r2SCAN+D3(BJ)-ATM predicts that a neutral S vacancy (site 5 of 5) in Hf3ZrS5Se3 (P3m1) (36-atom cell, from the pure elements) (remark: doubtful: it includes the strain energy of another functional's geometry) has a defect formation enthalpy ΔHf of 4.45 eV.

LAK gives a neutral Sn vacancy in MgTl2SnTe4 (I-42m) (32-atom cell, from the pure elements) (remark: doubtful: it includes the strain energy of another functional's geometry) a defect formation enthalpy ΔHf of 2.58 eV.

SevenNet-l3i5 (machine-learned potential) gives a neutral S vacancy (site 6 of 7) in Mo3ReS7Te (Pm) (24-atom cell, from the pure elements) (remark: doubtful: it includes the strain energy of another functional's geometry) a defect formation enthalpy ΔHf of 2.57 eV.

DFT-PBEsol predicts that the neutral In vacancy (site 6 of 8) in As3In8Sb5 (R3m, #160) (48-atom supercell, referenced to the pure elements) has a defect formation enthalpy ΔHf of 1.97 eV.